First-principles data

DFT (LDA) run on alpha-PbO (P4/nmm) (remark: without LO-TO splitting) finished: ω_max(Γ) = 443 cm⁻¹
hybrid DFT (HSE06) run on FeLaCa2O6 (Fm-3m) (remark: not the ground state; without LO-TO splitting) finished: ω_max(Γ) = 787 cm⁻¹
DFT-PBEsol run on InEu3O (Pm-3m) (remark: without LO-TO splitting) finished: ω_max(Γ) = 249 cm⁻¹
SevenNet-l3i5 (machine-learned potential) run on Cu4NiTa (F-43m) (remark: without LO-TO splitting) finished: ω_max(Γ) = 411 cm⁻¹